We ran r2SCAN+rVV10 with HSE06 band edges on P-4m2 InGaSb2(001) [zincblende (100)] on I-42d AgInTe2(001), fit 4 (remark: not checked against measurements) and found that its barrier height for holes going from InGaSb<sub>2</sub> to AgInTe<sub>2</sub> is 0.27 eV and its barrier height for electrons going from AgInTe<sub>2</sub> to InGaSb<sub>2</sub> is -0.42 eV.
We ran r2SCAN+rVV10 with HSE06 band edges on cubic CdTe (100) with a rhombohedral Ba<sub>2</sub>PCl (10-14) overlayer and found that its barrier height for holes going from Ba<sub>2</sub>PCl to CdTe is -0.41 eV and its barrier height for electrons going from CdTe to Ba<sub>2</sub>PCl is 0.12 eV.
We ran r2SCAN+rVV10 on tetragonal AlGaAs<sub>2</sub> (001) [zincblende (100)] with a tetragonal ZnSiAs<sub>2</sub> (100) overlayer, coincidence cell 4 (remark: not checked against measurements) and found that its barrier height for holes going from ZnSiAs<sub>2</sub> to AlGaAs<sub>2</sub> is 0.18 eV and its barrier height for electrons going from AlGaAs<sub>2</sub> to ZnSiAs<sub>2</sub> is 0.14 eV.
We ran r2SCAN+rVV10 with HSE06 band edges on cubic Li<sub>2</sub>Te (111) with a trigonal MgAl<sub>2</sub>C<sub>2</sub> (0001) overlayer and found that its barrier height for holes going from MgAl<sub>2</sub>C<sub>2</sub> to Li<sub>2</sub>Te is 0.36 eV and its barrier height for electrons going from Li<sub>2</sub>Te to MgAl<sub>2</sub>C<sub>2</sub> is -0.04 eV.
When tetragonal GeO<sub>2</sub> (110) with a SiC (110) (F-43m) overlayer is calculated with r2SCAN+rVV10 with HSE06 band edges, the barrier height for holes going from SiC to GeO<sub>2</sub> is 1.95 eV and the barrier height for electrons going from GeO<sub>2</sub> to SiC is 0.43 eV.
When cubic Ar (110) with an orthorhombic LaYO<sub>3</sub> (100) overlayer is calculated with r2SCAN+rVV10 with HSE06 band edges, the barrier height for holes going from LaYO<sub>3</sub> to Ar is 4.87 eV and the barrier height for electrons going from Ar to LaYO<sub>3</sub> is 0.81 eV.
When tetragonal Cu<sub>2</sub>CdSiTe<sub>4</sub> (110) with a hexagonal SrIn<sub>2</sub>P<sub>2</sub> (0001) overlayer is calculated with r2SCAN+rVV10 with HSE06 band edges, the barrier height for holes going from SrIn<sub>2</sub>P<sub>2</sub> to Cu<sub>2</sub>CdSiTe<sub>4</sub> is 0.13 eV and the barrier height for electrons going from Cu<sub>2</sub>CdSiTe<sub>4</sub> to SrIn<sub>2</sub>P<sub>2</sub> is -0.01 eV.
We ran r2SCAN+rVV10 with HSE06 band edges on tetragonal Ga<sub>2</sub>AsP (112) [zincblende (110)] with a tetragonal AlInP<sub>2</sub> (112) [zincblende (110)] overlayer, coincidence cell 2 (remark: not checked against measurements) and found that its barrier height for holes going from AlInP<sub>2</sub> to Ga<sub>2</sub>AsP is -0.47 eV and its barrier height for electrons going from Ga<sub>2</sub>AsP to AlInP<sub>2</sub> is -0.05 eV.
When C2/m Al2O3(100) on P63/mmc MgMoN2(10-12) is calculated with r2SCAN+rVV10 with HSE06 band edges, the barrier height for holes going from Al<sub>2</sub>O<sub>3</sub> to MgMoN<sub>2</sub> is -3.34 eV and the barrier height for electrons going from MgMoN<sub>2</sub> to Al<sub>2</sub>O<sub>3</sub> is 2.02 eV.
We ran r2SCAN+rVV10 with HSE06 band edges on F-43m BAs(110) on Fm-3m PrN(100) (remark: 4f levels left out) and found that its barrier height for holes going from BAs to PrN is -0.65 eV and its barrier height for electrons going from PrN to BAs is 0.69 eV.
When tetragonal AlInP<sub>2</sub> (100) [zincblende (110)] with a tetragonal Zr<sub>3</sub>GeO<sub>8</sub> (103) overlayer is calculated with r2SCAN+rVV10 with HSE06 band edges, the barrier height for holes going from Zr<sub>3</sub>GeO<sub>8</sub> to AlInP<sub>2</sub> is -2.73 eV and the barrier height for electrons going from AlInP<sub>2</sub> to Zr<sub>3</sub>GeO<sub>8</sub> is 0.80 eV.
We ran r2SCAN+rVV10 with HSE06 band edges on tetragonal AgInS<sub>2</sub> (110) with a tetragonal InGaAs<sub>2</sub> (112) [zincblende (110)] overlayer, coincidence cell 2 (remark: not checked against measurements) and found that its barrier height for holes going from InGaAs<sub>2</sub> to AgInS<sub>2</sub> is 0.97 eV and its barrier height for electrons going from AgInS<sub>2</sub> to InGaAs<sub>2</sub> is 0.07 eV.